Computed values

Ti2TaAl3 (space group Cmmm), uniaxial strain ∥ [100]: -2.4% / GGA-PBEsol / atomic volume 15.8 Å^3/atom